First-principles data

Calculations on the reaction Ir(CH2CHCHCH2)(Cp)* → Ir(CH2CHCCH2)(Cp)* + H* on Ir(211) precovered with 7.7 CO per nm² (1.82 nm² cell) with harmonic transition-state theory on rev-vdW-DF2 (remark: this method missed its lab check on clean surfaces' barriers; may be too fast, as any rise to the separated fragments isn't counted) yield a log₁₀ of the forward rate constant k_f (s⁻¹) at 200 °C of 5.3, a log₁₀ of the forward rate constant k_f (s⁻¹) at 300 °C of 6.7, a log₁₀ of the forward rate constant k_f (s⁻¹) at 400 °C of 7.8 and a log10(reaction probability per collision from the gas) at 300 °C, site blocking by the layer ignored of 0.0. Calculations on H2 dissociation (H2* → 2 H*) on Rh(111) with 7.9 preadsorbed NH per nm² (1.01 nm² cell) with harmonic transition-state theory on optB88-vdW//rev-vdW-DF2 (remark: the same calculation in rev-vdW-DF2 missed its lab check on clean surfaces' barriers; the layer rearranges into a higher form than its reference, and a lower one may exist) yield a log₁₀ of the forward rate constant k_f (s⁻¹) at 200 °C of 6.6, a log₁₀ of the forward rate constant k_f (s⁻¹) at 300 °C of 7.4, a log₁₀ of the forward rate constant k_f (s⁻¹) at 400 °C of 7.9, a common logarithm of the rate constant of the back reaction in s⁻¹ per site, at 300 °C and unit coverages of 10.6 and a log10(reaction probability per collision from the gas) at 300 °C, site blocking by the layer ignored of -5.0. Calculations on the reaction Hf(MeCp)N* → HfN* + (MeCp)* on Hf/N-terminated HfN(100) with harmonic transition-state theory on RPBE//rev-vdW-DF2 (remark: DFT didn't follow the whole path) yield a log₁₀ of the forward rate constant k_f (s⁻¹) at 200 °C of -1.0, a log₁₀ of the forward rate constant k_f (s⁻¹) at 300 °C of 1.3, a log₁₀ of the forward rate constant k_f (s⁻¹) at 400 °C of 3.0 and a common logarithm of the rate constant of the back reaction in s⁻¹ per site, at 300 °C and unit coverages of 7.7. With harmonic transition-state theory on r²SCAN+rVV10//rev-vdW-DF2, we obtain for CH3CH(CH3)OH* → CH3CH(CH3)O* + H* on ethylbenzene-precovered Ru(0001) (1.3 molecules/nm²) (1.59 nm² cell, PhEt: ethylbenzene) (remark: the same calculation in rev-vdW-DF2 missed its lab check on clean surfaces' barriers; may be too fast, as any rise to the separated fragments isn't counted) a log₁₀ of the forward rate constant k_f (s⁻¹) at 200 °C of 8.7, a log₁₀ of the forward rate constant k_f (s⁻¹) at 300 °C of 9.4 and a log₁₀ of the forward rate constant k_f (s⁻¹) at 400 °C of 10.0. With harmonic transition-state theory on rev-vdW-DF2, we obtain for SiHCl3(ads) → SiHCl2(ads) + Cl(ads) on iPr-amd-precovered (1.3 nm⁻²) Ni/Si-terminated NiSi(111) (1.54 nm² cell, iPr-amd: N,N'-diisopropylacetamidinate) (remark: this method missed its lab check on clean surfaces' barriers; a lower path, on which other bonds change too, may exist) a log₁₀ of the forward rate constant k_f (s⁻¹) at 200 °C of 1.2, a log₁₀ of the forward rate constant k_f (s⁻¹) at 300 °C of 3.2, a log₁₀ of the forward rate constant k_f (s⁻¹) at 400 °C of 4.6, a common logarithm of the rate constant of the back reaction in s⁻¹ per site, at 300 °C and unit coverages of -7.6 and a log10(reaction probability per collision from the gas) at 300 °C, site blocking by the layer ignored of -9.0. With harmonic transition-state theory on r²SCAN+rVV10//rev-vdW-DF2, we obtain for the reaction SiH2OC(CH3)(CHC(CH3)(O))* → acac* + SiH2* on Pt(111) (acac: acetylacetonate) (remark: the same calculation in rev-vdW-DF2 missed its lab check on barriers) a log₁₀ of the forward rate constant k_f (s⁻¹) at 200 °C of 5.4, a log₁₀ of the forward rate constant k_f (s⁻¹) at 300 °C of 7.0, a log₁₀ of the forward rate constant k_f (s⁻¹) at 400 °C of 8.1 and a common logarithm of the rate constant of the back reaction in s⁻¹ per site, at 300 °C and unit coverages of 10.1. With harmonic transition-state theory on optB88-vdW//rev-vdW-DF2, we obtain for N–H scission of adsorbed N,N'-dimethylacetamidine to adsorbed N,N'-dimethylacetamidinate and adsorbed H on Al/Ru-terminated RuAl(110) (HMe-amd: N,N'-dimethylacetamidine, Me-amd: N,N'-dimethylacetamidinate) (remark: the same calculation in rev-vdW-DF2 missed its lab check on barriers) a log₁₀ of the forward rate constant k_f (s⁻¹) at 200 °C of 6.5, a log₁₀ of the forward rate constant k_f (s⁻¹) at 300 °C of 7.9, a log₁₀ of the forward rate constant k_f (s⁻¹) at 400 °C of 8.9, a common logarithm of the rate constant of the back reaction in s⁻¹ per site, at 300 °C and unit coverages of 2.3 and a common logarithm of the reaction probability per molecule striking the surface from the gas at 300 °C of 0.0. With harmonic transition-state theory on r²SCAN+rVV10//rev-vdW-DF2, we obtain for the reaction Mo(N(CH3)2)4* → Mo(N(CH3)2)3* + N(CH3)2* on Si-terminated tetragonal MoSi2(112) precovered with 19.4 Mo per nm² (1.65 nm² cell) (remark: the same calculation in rev-vdW-DF2 missed its lab check on clean surfaces' barriers; may be too fast, as any rise to the separated fragments isn't counted) a log₁₀ of the forward rate constant k_f (s⁻¹) at 200 °C of 9.2, a log₁₀ of the forward rate constant k_f (s⁻¹) at 300 °C of 9.8, a log₁₀ of the forward rate constant k_f (s⁻¹) at 400 °C of 10.2 and a common logarithm of the reaction probability per molecule striking the surface from the gas at 300 °C of 0.0. Calculations on Al–I bond scission in adsorbed Al(CH3CH(CH2)CH3)I on Al-terminated D023-ZrAl3(110), giving Al(CH3CH(CH2)CH3)* + I* with harmonic transition-state theory on rev-vdW-DF2 (remark: this method missed its lab check on barriers) yield a log₁₀ of the forward rate constant k_f (s⁻¹) at 200 °C of 12.1, a log₁₀ of the forward rate constant k_f (s⁻¹) at 300 °C of 12.2, a log₁₀ of the forward rate constant k_f (s⁻¹) at 400 °C of 12.2 and a common logarithm of the rate constant of the back reaction in s⁻¹ per site, at 300 °C and unit coverages of 11.8. With harmonic transition-state theory on r²SCAN+rVV10//rev-vdW-DF2, we obtain for the reaction Ni(CO)* → Ni* + CO* on Ni-terminated δ-Ni2Si(100) (axes b < a < c) precovered with 15.3 Si per nm² (1.05 nm² cell) (remark: the same calculation in rev-vdW-DF2 missed its lab check on clean surfaces' barriers; the barrier may be far too high, as the path may not begin at the reactant's lowest pose) a log₁₀ of the forward rate constant k_f (s⁻¹) at 200 °C of 2.4, a log₁₀ of the forward rate constant k_f (s⁻¹) at 300 °C of 4.2 and a log₁₀ of the forward rate constant k_f (s⁻¹) at 400 °C of 5.4. With harmonic transition-state theory on r²SCAN+rVV10//rev-vdW-DF2, we obtain for the reaction W(CH3)6* → W(CH3)5* + CH3* on Si-terminated tetragonal WSi2(112) precovered with 7.2 H per nm² (1.24 nm² cell) (remark: the same calculation in rev-vdW-DF2 missed its lab check on clean surfaces' barriers; may be too fast, as any rise to the separated fragments isn't counted) a log₁₀ of the forward rate constant k_f (s⁻¹) at 200 °C of 4.6, a log₁₀ of the forward rate constant k_f (s⁻¹) at 300 °C of 6.1 and a log₁₀ of the forward rate constant k_f (s⁻¹) at 400 °C of 7.2. Calculations on Al(CH3)2Cl* dissociation to Al(CH3)Cl* and CH3* on Al–Co-terminated CoAl(110) with an adlayer of 14.3 Al atoms nm⁻² (0.91 nm² cell) with harmonic transition-state theory on rev-vdW-DF2 (remark: this method missed its lab check on clean surfaces' barriers; it may split as it lands; may be too fast, as any rise to the separated fragments isn't counted) yield a log₁₀ of the forward rate constant k_f (s⁻¹) at 200 °C of 12.5, a log₁₀ of the forward rate constant k_f (s⁻¹) at 300 °C of 12.7 and a log₁₀ of the forward rate constant k_f (s⁻¹) at 400 °C of 12.8. With harmonic transition-state theory on optB88-vdW//rev-vdW-DF2, we obtain for the reaction HfCp2* → Hf(Cp)* + (Cp)* on Si-terminated HfSi(210) (axes b < c < a) (remark: the same calculation in rev-vdW-DF2 missed its lab check on barriers; DFT didn't follow the whole path) a log₁₀ of the forward rate constant k_f (s⁻¹) at 200 °C of 7.2, a log₁₀ of the forward rate constant k_f (s⁻¹) at 300 °C of 8.3, a log₁₀ of the forward rate constant k_f (s⁻¹) at 400 °C of 9.1 and a common logarithm of the rate constant of the back reaction in s⁻¹ per site, at 300 °C and unit coverages of 5.5. Calculations on the bond-breaking step CH3C(C)NC(CH2)NC(CH2)CH2* → CH3C(C)NCCH2* + CH2C(CH2)N* on η2-CuAl(001) (b < c < a) terminated in Al/Cu with harmonic transition-state theory on r²SCAN+rVV10//rev-vdW-DF2 (remark: the same calculation in rev-vdW-DF2 missed its lab check on barriers) yield a log₁₀ of the forward rate constant k_f (s⁻¹) at 200 °C of 0.2, a log₁₀ of the forward rate constant k_f (s⁻¹) at 300 °C of 2.6, a log₁₀ of the forward rate constant k_f (s⁻¹) at 400 °C of 4.3 and a common logarithm of the rate constant of the back reaction in s⁻¹ per site, at 300 °C and unit coverages of -2.7. Calculations on the reaction SiHCl3* → SiCl3* + H* on Si-terminated PtSi(011) (axes b < a < c) precovered with 17.7 Pt per nm² (1.58 nm² cell) with harmonic transition-state theory on rev-vdW-DF2 (remark: this method missed its lab check on clean surfaces' barriers; an adsorbed state may be short-lived; it may split as it lands; the saddle is mainly another motion than the bond's breaking; may be too fast, as any rise to the separated fragments isn't counted) yield a log₁₀ of the forward rate constant k_f (s⁻¹) at 200 °C of 12.1, a log₁₀ of the forward rate constant k_f (s⁻¹) at 300 °C of 12.1 and a log₁₀ of the forward rate constant k_f (s⁻¹) at 400 °C of 12.1. With harmonic transition-state theory on r²SCAN+rVV10//rev-vdW-DF2, we obtain for splitting of SiH3N(CH3)2* into SiH2N(CH3)2* and H* on Si-terminated RhSi(011) in the MnP structure type, indexed with b < a < c, precovered by 12.6 Si per square nanometre (1.58 nm² cell) (remark: the same calculation in rev-vdW-DF2 missed its lab check on clean surfaces' barriers; the search may have missed a lower arrangement of the layer; may be too fast, as any rise to the separated fragments isn't counted) a log₁₀ of the forward rate constant k_f (s⁻¹) at 200 °C of 9.0, a log₁₀ of the forward rate constant k_f (s⁻¹) at 300 °C of 9.5, a log₁₀ of the forward rate constant k_f (s⁻¹) at 400 °C of 9.9 and a common logarithm of the reaction probability per molecule striking the surface from the gas at 300 °C of -0.5. Calculations on the elementary step HCOOH* → HCO* + OH* over Mo(110) in the presence of 2.7 preadsorbed CH2CHCH2 species per nm² (1.12 nm² cell) with harmonic transition-state theory on rev-vdW-DF2 (remark: this method missed its lab check on clean surfaces' barriers) yield a log₁₀ of the forward rate constant k_f (s⁻¹) at 200 °C of 10.3, a log₁₀ of the forward rate constant k_f (s⁻¹) at 300 °C of 10.9 and a log₁₀ of the forward rate constant k_f (s⁻¹) at 400 °C of 11.3. Calculations on the reaction Al(iPr-amd)(C2H5)2* → Al(C2H5)2* + iPr-amd* on Al/Cu-terminated θ-CuAl2(101) (iPr-amd: N,N'-diisopropylacetamidinate) with harmonic transition-state theory on r²SCAN+rVV10//rev-vdW-DF2 (remark: the same calculation in rev-vdW-DF2 missed its lab check on barriers) yield a log₁₀ of the forward rate constant k_f (s⁻¹) at 200 °C of 12.4, a log₁₀ of the forward rate constant k_f (s⁻¹) at 300 °C of 12.6, a log₁₀ of the forward rate constant k_f (s⁻¹) at 400 °C of 12.7, a common logarithm of the rate constant of the back reaction in s⁻¹ per site, at 300 °C and unit coverages of 8.6 and a common logarithm of the reaction probability per molecule striking the surface from the gas at 300 °C of 0.0. With harmonic transition-state theory on rev-vdW-DF2, we obtain for cyclo[C(CH2CH3)(SiH2)CHCHCHCH]* → cyclo[C(CH2CH3)(SiH)CHCHCHCH]* + H* on Co/Si-terminated CoSi2(110) (remark: this method missed its lab check on barriers; no saddle was found on the path) a log₁₀ of the forward rate constant k_f (s⁻¹) at 200 °C of 12.5, a log₁₀ of the forward rate constant k_f (s⁻¹) at 300 °C of 12.7, a log₁₀ of the forward rate constant k_f (s⁻¹) at 400 °C of 12.9 and a common logarithm of the rate constant of the back reaction in s⁻¹ per site, at 300 °C and unit coverages of 12.9. Calculations on the bond scission of adsorbed CH3N(CH3)CH2CHN(CH3)CH3 that gives CH3N(CH3)CHCH2* and N(CH3)2* on the Al-terminated (100) surface of NiAl with harmonic transition-state theory on rev-vdW-DF2 (remark: this method missed its lab check on barriers) yield a log₁₀ of the forward rate constant k_f (s⁻¹) at 200 °C of 6.4, a log₁₀ of the forward rate constant k_f (s⁻¹) at 300 °C of 7.7, a log₁₀ of the forward rate constant k_f (s⁻¹) at 400 °C of 8.7 and a common logarithm of the rate constant of the back reaction in s⁻¹ per site, at 300 °C and unit coverages of -7.1. Calculations on breakdown of COH already adsorbed on Al-terminated Ni2Al3(10-11) into OH* and adsorbed C with harmonic transition-state theory on r²SCAN+rVV10//rev-vdW-DF2 (remark: the same calculation in rev-vdW-DF2 missed its lab check on barriers) yield a log₁₀ of the forward rate constant k_f (s⁻¹) at 200 °C of 11.4, a log₁₀ of the forward rate constant k_f (s⁻¹) at 300 °C of 11.5, a log₁₀ of the forward rate constant k_f (s⁻¹) at 400 °C of 11.6 and a common logarithm of the rate constant of the back reaction in s⁻¹ per site, at 300 °C and unit coverages of -10.0. With harmonic transition-state theory on r²SCAN+rVV10//rev-vdW-DF2, we obtain for the splitting of surface-bound SiHCl3 into surface-bound SiCl3 and H on the Co/Si-terminated (100) face of CoSi already carrying 3.4 CH2CHCH2 adsorbates per square nanometer (1.17 nm² cell) (remark: the same calculation in rev-vdW-DF2 missed its lab check on clean surfaces' barriers; the layer rearranges into a higher form than its reference, and a lower one may exist; the slab's lower magnetic state isn't used; may be too fast, as any rise to the separated fragments isn't counted) a log₁₀ of the forward rate constant k_f (s⁻¹) at 200 °C of 11.8, a log₁₀ of the forward rate constant k_f (s⁻¹) at 300 °C of 12.1, a log₁₀ of the forward rate constant k_f (s⁻¹) at 400 °C of 12.3 and a log10(reaction probability per collision from the gas) at 300 °C, site blocking by the layer ignored of 0.0. Calculations on the reaction SiHCl3* → SiHCl2* + Cl* on Ru/Si-terminated CsCl-type RuSi(110) precovered with 16.5 Ru per nm² (0.97 nm² cell) with harmonic transition-state theory on rev-vdW-DF2 (remark: this method missed its lab check on clean surfaces' barriers; the program warned about an electronic state; an adsorbed state may be short-lived; it may split as it lands; the saddle is mainly another motion than the bond's breaking; further bonds break past the saddle) yield a log₁₀ of the forward rate constant k_f (s⁻¹) at 200 °C of 11.3, a log₁₀ of the forward rate constant k_f (s⁻¹) at 300 °C of 11.5 and a log₁₀ of the forward rate constant k_f (s⁻¹) at 400 °C of 11.7. With harmonic transition-state theory on RPBE//rev-vdW-DF2, we obtain for the reaction Ti(N(CH3)2)3(Cp)* + H* → Ti(N(CH3)2)3* + CpH* on Si-terminated TiSi(210) (axes b < c < a) (remark: the path may rise further; a lower path, on which other bonds change too, may exist; an H atom lies under the surface at this top, so a lower path may exist; only an estimate, as no saddle converged) a log10 of the forward reaction rate per site in s⁻¹ at unit coverages and 200 °C of 5.7, a log10 of the forward reaction rate per site in s⁻¹ at unit coverages and 300 °C of 7.3, a log10 of the forward reaction rate per site in s⁻¹ at unit coverages and 400 °C of 8.3 and a common logarithm of the rate constant of the back reaction in s⁻¹ per site, at 300 °C and unit coverages of 8.7. Calculations on the reaction Ti(CH3CH(CH3)O)* → Ti(CH3CH(CH2)O)* + H* on Si/Ti-terminated Ti5Si3(0001) with harmonic transition-state theory on RPBE//rev-vdW-DF2 (remark: the program warned about an electronic state) yield a log₁₀ of the forward rate constant k_f (s⁻¹) at 200 °C of 4.1, a log₁₀ of the forward rate constant k_f (s⁻¹) at 300 °C of 5.5, a log₁₀ of the forward rate constant k_f (s⁻¹) at 400 °C of 6.6 and a common logarithm of the rate constant of the back reaction in s⁻¹ per site, at 300 °C and unit coverages of -3.5. Calculations on N loss from HCN* to give CH* and N* on the Si-terminated (10-12) facet of TaSi2 already carrying 7.9 Si adatoms per nm² (1.53 nm² cell) with harmonic transition-state theory on r²SCAN+rVV10//rev-vdW-DF2 (remark: the same calculation in rev-vdW-DF2 missed its lab check on clean surfaces' barriers) yield a log₁₀ of the forward rate constant k_f (s⁻¹) at 200 °C of 2.6, a log₁₀ of the forward rate constant k_f (s⁻¹) at 300 °C of 4.4, a log₁₀ of the forward rate constant k_f (s⁻¹) at 400 °C of 5.7 and a common logarithm of the reaction probability per molecule striking the surface from the gas at 300 °C of 0.0.